First-principles data

| compound | system | functional | remark | result |
|---|---|---|---|---|
| silicon oxycarbide (amorphous, 9 at% C, 0 at% H, model formula Si42C10O64) | reaction Si-O + H2O → Si-OH + H-O of one molecule with one Si-O bond, at one 1.68 Å bond picked for a low transition state and for a low product, with the attacked Si bonded to 3 O and 1 C, and the leaving O to 2 Si at an angle of 125° to the bond, in the product | r2SCAN+rVV10 | the glass is a bond-switching model | Si···O separation of the attacked centre and the leaving atom 3.55 Å; Si–O_mol distance at the attacked Si 1.63 Å; O–H distance (O from the molecule, H the transferred atom) 1.68 Å; separation between the departing oxygen and the hydrogen being transferred 0.98 Å |
| organosilicate glass (SiCOH) with two methyl groups to three Si (modelled as Si27C18O45H54) | reaction Si-O + H2S → Si-SH + H-O of one molecule with one Si-O bond, at one 1.63 Å bond picked for a low transition state, with the attacked Si bonded to 3 O and 1 C, and the leaving O to 2 Si at an angle of 140° to the bond, with the molecule beside it, before it reacts | r2SCAN+rVV10 | the glass is a bond-switching model | Si···O separation of the attacked centre and the leaving atom 1.63 Å; Si–S_mol distance at the attacked Si 3.86 Å; S–H distance (S from the molecule, H the transferred atom) 1.34 Å; separation between the departing oxygen and the hydrogen being transferred 2.98 Å |
| organosilicate glass (SiCOH) with CH2 as a quarter of its bridges (modelled as Si32C16O48H32) | reaction Si-O + HCl → Si-Cl + H-O of one molecule with one Si-O bond, at one 1.63 Å bond picked for a low transition state, with the attacked Si bonded to 3 O and 1 C, and the leaving O to 2 Si at an angle of 130° to the bond, at the transition state | r2SCAN+rVV10 | the glass is a bond-switching model; the attacked bond doesn't fully break | Si···O separation of the attacked centre and the leaving atom 1.85 Å; Si–Cl_mol distance at the attacked Si 2.53 Å; Cl–H distance (Cl from the molecule, H the transferred atom) 1.85 Å; separation between the departing oxygen and the hydrogen being transferred 1.01 Å |
| amorphous Si2N2O | reaction Si-O + H2 → Si-H + H-O of one molecule with one Si-O bond, at one 1.65 Å bond picked as typical, with the attacked Si bonded to 1 O and 3 N, and the leaving O to 2 Si at an angle of 115° to the bond, in the product | r2SCAN+rVV10 | a learned potential made the glass; other bonds change too | Si···O separation of the attacked centre and the leaving atom 3.13 Å; d(Si–H) between the attacked atom and the attacking atom from the molecule 1.47 Å; interatomic distance between the reacting molecule's attacking H and the migrating H 1.11 Å; separation between the departing oxygen and the hydrogen being transferred 1.02 Å |
| densified glassy SiO2 | reaction Si-O + H2O → Si-OH + H-O of one molecule with one Si-O bond, product state for one 1.65 Å Si–O bond chosen for a low-energy transition state, attacked Si bonded to 4 O, leaving O bonded to 2 Si with a bond angle of 123° | r2SCAN+rVV10 | the glass is a bond-switching model | Si···O separation of the attacked centre and the leaving atom 2.75 Å; Si–O_mol distance at the attacked Si 1.62 Å; O–H distance (O from the molecule, H the transferred atom) 2.75 Å; separation between the departing oxygen and the hydrogen being transferred 0.97 Å |
| organosilicate glass (SiCOH) with one methyl group to each Si (modelled as Si22C22O33H66) | reaction Si-O + H2 → Si-H + H-O of one molecule with one Si-O bond, at one 1.64 Å bond picked for a low transition state, with the attacked Si bonded to 2 O and 2 C, and the leaving O to 2 Si at an angle of 137° to the bond, with the molecule beside it, before it reacts | r2SCAN+rVV10 | the glass is a bond-switching model | Si···O separation of the attacked centre and the leaving atom 1.64 Å; d(Si–H) between the attacked atom and the attacking atom from the molecule 4.12 Å; interatomic distance between the reacting molecule's attacking H and the migrating H 0.74 Å; separation between the departing oxygen and the hydrogen being transferred 2.81 Å |
| Si32P4O74 model of phosphosilicate glass with one phosphorus atom per eight silicon atoms | reaction Si-O + H2 → Si-H + H-O of one molecule with one Si-O bond, product state for one 1.63 Å Si–O bond chosen for a low-energy transition state, attacked Si bonded to 4 O, leaving O bonded to 2 Si with a bond angle of 132° | r2SCAN+rVV10 | the glass is a bond-switching model | Si···O separation of the attacked centre and the leaving atom 2.70 Å; d(Si–H) between the attacked atom and the attacking atom from the molecule 1.45 Å; interatomic distance between the reacting molecule's attacking H and the migrating H 2.34 Å; separation between the departing oxygen and the hydrogen being transferred 0.96 Å |